{"compound": "CaFeRuO₄", "space_group": "Pnma, orthorhombic", "method": "r²SCAN+U", "magnetic moment [μB/atom]": 0.00}
{"compound": "Hf₅MnSn₃", "space_group": "P6₃/mcm, hexagonal", "method": "r2SCAN", "remark": "the magnetic order is undecided", "magnetic moment [μB/atom]": 0.00}
{"compound": "ordered inverse spinel Mg₂VO₄", "space_group": "P4₁22, tetragonal", "method": "r2SCAN", "remark": "the magnetic order is undecided", "magnetic moment [μB/atom]": 0.14}
{"compound": "K₃Mn₅Al₂Ge₂O₁₈", "space_group": "P1, triclinic", "method": "r2SCAN", "magnetic moment [μB/atom]": 0.00}
{"compound": "W4Ge3", "space_group": "P63/mmc", "method": "r2SCAN", "magnetic moment [μB/atom]": 0.00}
{"compound": "BaSm₂MnHPO₂F₂", "space_group": "R3m, rhombohedral", "method": "r2SCAN", "remark": "4f moments left out", "magnetic moment [μB/atom]": 0.00}
{"compound": "B22C7", "space_group": "P1", "method": "r2SCAN", "magnetic moment [μB/atom]": 0.00}
{"compound": "LiNbO3-type FeInO₃", "method": "r2SCAN", "magnetic moment [μB/atom]": 0.00}